Computed values

## the reaction SiHCl3* → SiHCl2* + Cl* on Si-terminated MnP-type RhSi(011) (axes b < a < c) precovered with 20.2 Rh per nm², 1.58 nm² cell
RPBE//rev-vdW-DF2 results
remark: an adsorbed state may be short-lived; it may split as it lands; the saddle is mainly another motion than the bond's breaking; the reactant is unbound in this method, so this means little
intrinsic activation energy of the surface step, from the adsorbed reactant: 0.34 eV

## elementary step SiH3CH3* → SiH2CH3* + H* on the Si termination of TaSi2(10-12) at 7.9 nm⁻² Br precoverage, periodic surface cell of 1.53 square nanometres
r2SCAN+rVV10//rev-vdW-DF2 results
remark: the same calculation in rev-vdW-DF2 missed its lab check on clean surfaces' barriers; the surface itself rearranges; an adsorbed state may be short-lived; the layer has a lower arrangement that the search missed; the layer rearranges into a higher form than its reference, and a lower one may exist; may include a further rebuilding of the surface; only an estimate, as no saddle converged
intrinsic activation energy of the surface step, from the adsorbed reactant: 1.23 eV

## c-[CCCHCHCH]* → CCHCHCHC* on Pt(111)
RPBE//rev-vdW-DF2 results
intrinsic activation energy of the surface step, from the adsorbed reactant: 0.45 eV

## the reaction Ru(CH2CHCH2)2(cod)* → Ru(CH2CHCH2)(CH2CHCH)(cod)* + H* on Ru(0001) precovered with 7.5 NH per nm², 1.59 nm² cell, cod: 1,5-cyclooctadiene
rev-vdW-DF2 results
remark: this method missed its lab check on clean surfaces' barriers; the layer has a lower arrangement that the search missed
intrinsic activation energy of the surface step, from the adsorbed reactant: 0.20 eV